Computed values

CoFe₆Si (No. 166), (01-12) surface plane by r²SCAN -> surface energy 2.56 J/m²
Li5MgPb3 (P3m1) by r²SCAN -> total magnetic moment per atom 0.00 Bohr magnetons per atom
Bi₂Y₃Se (No. 164) by r2SCAN+rVV10 -> G 41 GPa, Young's modulus 102 GPa
Al₈Cu₄Tm (No. 139), (001) surface plane, slab: large by r²SCAN -> DFT-r2SCAN adsorption energy of atomic fluorine -1.619 eV
Hf₁₂HgCa₇O₃₂ (No. 8) by HSE06 -> calculated band gap 4.69 eV
SbTe (No. 164) by rev-vdW-DF2 -> E_f -0.10 eV/atom
benitoite-type TiBaGe₃O₉ by r²SCAN -> total magnetic moment per atom 0.00 Bohr magnetons per atom
SnInTe (No. 166) by HSE06 -> calculated minimum direct band gap 0.35 eV, calculated band-gap energy (incl. SOC) 0.21 eV
Fe7Ni5 (P4/mmm) by r²SCAN -> largest site-resolved magnetic moment 3.02 Bohr magnetons, net magnetization 1.99 T, unsigned degree of spin polarisation at E_F 61 %, magnetic energy difference ΔE = E_other − E_FM (lowest-energy other order) 40 meV per magnetic atom
MgAg7Zn4 (P-1) by r²SCAN -> G 28 GPa, Young's modulus 76 GPa
WTaAgO₆ (No. 146), neutral V_O center, O-rich by r²SCAN -> E_f 4.59 eV
Si2BAs (I-42d) by a fit to the RPA's screening (on r2SCAN's bands) -> range-separation parameter μ 1.30 Å⁻¹
LiPa3O8 (Pm-3m), elements: metals by r²SCAN -> lowest antisite pair formation energy 1.14 eV
Sr2La2O5 (Cmcm), (130) surface, on: cation by r²SCAN -> E_ads (NH₃, metal/metalloid ion site) -0.72 eV
bismuth magnesium titanate (No. 146) by HSE06 -> calculated minimum direct band gap 4.07 eV, calculated band-gap energy (incl. SOC) 3.66 eV
Ta2Fe3Ge (P63/mmc) by r²SCAN -> theoretical density 12.22 g/cc, formation energy with respect to competing phases -39 meV atom⁻¹, cohesive energy 5.87 eV/atom, DOS(E_F) 0.88 per eV per atom